DFT results

| Compound | System | Method | Remark | Isotropic part of the ¹²¹Sb hyperfine tensor [MHz] | Axial hyperfine parameter b of ¹²¹Sb (A∥ = A_iso + 2b) [MHz] |
|---|---|---|---|---|---|
| diamond cubic Si | Sb(Si)–Au(Si) pair, charge 0, spin 1, about C3v symmetry, nucleus: Sb with 3 Si at 2.52 to 2.53 Å and 1 Au at 2.62 Å, part of the defect, 2.62 Å from the atom with the most spin | HSE | the ground state is unsure; rough, as it's sensitive to the k-mesh; the isotropic part lacks core polarization | -90.0 | -2.40 |